Simulation summary

* vacancy-compensated Sr-doped Pca2₁ Hf0.5Zr0.5O2, Sr on 3.12% of cation sites and vacancies on 1.56% of O sites, (111)-oriented film at -1% biaxial strain, single Zr16Hf15SrO63 special quasirandom structure: r2SCAN+rVV10 effective coordination number of oxygen 3.4, mean bond distance of O to its bonded neighbours 2.130 Å